When a surface Co atom (bonded to 9 Co, and to P of the adsorbate; 0.1 Å above the adsorbate-free surface's top heavy atom) beside intact adsorbed PH3 on bare Co(0001) (coverage 1.19 per nm²) is calculated with r2SCAN+rVV10 (remark: at best metastable, as a reacted form is lower), the min. Co-Co bond distance is 2.43 Å, the longest Co–Co bond length is 2.55 Å and the Co–P bond length to the adsorbate is 2.17 Å.